compound	case	theory	remark	harmonic vibrational frequency [cm^-1]
SiO$_2$(101) (α-cristobalite, 4.9 single silanols/nm²)	band of the bend of OH bonded to Ru and Si (mixed with the bend of CH bonded to two C and Ru; one mode per cell) at the reacting site after the step Ru(chd)(CO)3 → Ru(chd)(CO)2* + CO (chd = 1,3-cyclohexadiene), supercell cross-section 1.6 nm²	r²SCAN+rVV10	such values missed their lab check in r2SCAN+rVV10; the product may have lower forms	1038